Calculations on BaVSe2S (Amm2) with r2SCAN yield a spontaneous magnetization of 0.096 T and a spin polarisation at the Fermi level of 93 %.
Calculations on monoclinic Li4CoSiO6 (C2) with r2SCAN+U yield a spontaneous magnetization of 0.13 T.